Calculated properties

Task: estimate the r²SCAN, from the optical spectrum result for VTiGeC [P6₃mc, No. 186].
Answer: intraband plasma frequency 4.37 eV

Task: estimate the DFT-r2SCAN result for AgLaTe₂ [P2₁/c, No. 14].
Answer: ΔEf -1.23 eV per atom

Q: What does PBE0 give for Hf2ZrGeO8 [I-42m]?
A: The static k value is 22.5.

Task: estimate the DFT-r2SCAN result for Pb7SiO16 [Immm].
Answer: net magnetization 0.00 μB per atom

Task: estimate the DFT-r2SCAN result for manganese gallium oxide (311) [Fd-3m, No. 227] (remark: may be polar).
Answer: γ_surf 1.48 J/m^2

Q: What does DFT-r2SCAN give for AlGaN₂ [Pna2₁, No. 33]?
A: The mass density is 4.76 g/cm³, the energy relative to the most stable decomposition products is 2 meV atom⁻¹ and the atomisation energy per atom is 5.14 eV per atom.

Q: What does DFT-r2SCAN give for CuHf₂Si₄ (170) [Cmcm, No. 63]?
A: The WF is 4.41 eV.

Task: estimate the r²SCAN+rVV10 result for Ga₂Cu₂Se₃S (110) [C2, No. 5].
Answer: γ_surf 0.62 J/m^2

Q: What does DFT-r2SCAN give for CdHg₂MgTe₄ [I-42m, No. 121]?
A: The mass density is 6.22 g/cm³, the energy relative to the most stable decomposition products is 10 meV atom⁻¹ and the atomisation energy per atom is 2.10 eV per atom.

Task: estimate the Boltzmann equation in r²SCAN, with S's mass set to 79 result for GaBe₂AgS₄ [I-42m, No. 121] (temperature: 300, mass of: S, mass: 79.0).
Answer: coherence fraction κC/(κP + κC) at 300 K from r2SCAN BTE calculations with one element's mass modified 1.57 %, four-phonon scattering fraction for heat-carrying modes at 300 K from the Boltzmann transport equation with r2SCAN and an altered atomic mass for one element 13.6 %, Λ50 at 300 K (phonon BTE, r2SCAN, mass of one element changed) 75.9 nm, κph,a (300 K, r2SCAN BTE, modified mass for one atomic species) 7.18 W/m·K, b-direction κph at 300 K from the Peierls–Boltzmann equation at the r²SCAN level, with one element assigned a different atomic mass 7.18 W/m·K and c-axis lattice thermal conductivity at 300 K from the Boltzmann transport equation in r2SCAN with the atomic mass of one element altered 6.02 W/m·K

Q: What does r²SCAN+rVV10 give for InSbS [C2/m, No. 12]?
A: The V/N is 29.5 Å³/atom.

Task: estimate the perturbation theory (r²SCAN) result for CaPb3Te4 [Cmmm].
Answer: electronic relative permittivity εel provided to AMSET 15.4